{"formula": "amorphous Ga-Zn-O with Ga:Zn = 2:1", "case": "Ga atom (bonded to 4 O at 1.81 to 1.88 Å), defect-free quenched configuration #7", "xc": "LAK on r2SCAN geometries", "remark": "such values missed their lab check; a learned potential made the glass", "⁷¹Ga NMR quadrupolar coupling parameter C_Q [MHz]": 8.0}
{"formula": "non-crystalline Ga2O3", "case": "Ga atom (neighbours O at 1.83, 1.94, 2.03 and 2.06 Å; H at 1.62 Å; nearest metal Ga at 3.06 Å; 1.62 Å from the defect) at an O vacancy holding two H (charge 0; as two H on metals; the missing O was bonded to 3 Ga; nearest metals Ga at 1.6 Å, Ga at 2.0 Å, Ga at 2.1 Å, Ga at 3.0 Å and Ga at 3.6 Å)", "xc": "LAK on r2SCAN geometries", "remark": "such values missed their lab check; a learned potential made the glass", "⁷¹Ga NMR quadrupolar coupling parameter C_Q [MHz]": -35.2, "EFG tensor asymmetry": 0.31}
{"formula": "amorphous In-Ga-Zn-O (In:Ga:Zn = 1:3:6)", "case": "Ga atom (bonded to 5 O; to 4 O without the defect; 2.46 Å from the defect) at interstitial H (charge -1; as a hydroxyl; nearest metals Ga at 2.5 Å, Zn at 2.7 Å, Ga at 2.8 Å, Zn at 2.9 Å and In at 2.9 Å)", "xc": "LAK on r2SCAN geometries", "remark": "such values missed their lab check; a learned potential made the glass; metals trap two of the electrons, and in HSE06 such forms are almost never as stable as charge +1; includes a lasting rearrangement of the glass", "⁷¹Ga NMR quadrupolar coupling parameter C_Q [MHz]": -11.6}
{"formula": "amorphous Ga-Zn-O with Ga:Zn = 1:5", "case": "Ga atom (bonded to 4 O; to 5 O without the defect; 3.40 Å from the defect) at interstitial H (charge +1; as a hydroxyl; nearest metals Zn at 2.6 Å, Zn at 2.6 Å, Zn at 2.7 Å, Zn at 3.1 Å and Ga at 3.4 Å)", "xc": "LAK on r2SCAN geometries", "remark": "such values missed their lab check; a learned potential made the glass; includes a lasting rearrangement of the glass", "⁷¹Ga NMR quadrupolar coupling parameter C_Q [MHz]": 14.2}